First-principles data

Compound & System & Method & Remark & Result \\
\hline
clean wurtzite ZnO(10-10) surface & etch step CH3Cl(g) → CH3 (on 1 O) + Cl (on 2 Zn) (CH3Cl breaking its C-Cl bond), 1.34 nm² cell & r2SCAN+rVV10 & charges from the smooth valence density & net Bader charge on the Zn atom involved in the reaction at the transition state 1.24 e; net Bader charge on the O atom involved in the reaction at the transition state -1.16 e; net Bader charge on the C atom involved in the reaction at the transition state 0.10 e; net Bader charge on the Cl atom involved in the reaction at the transition state -0.49 e \\
gas-phase dissociative ionization e⁻ + SiH2Et2 → SiH2Et + C2H5⁺ + 2 e⁻ & - & B2GP-PLYP-D3(BJ)//ωB97X-D3(BJ) & not checked against measurements & thermodynamic threshold energy at 0 K 11.64 eV \\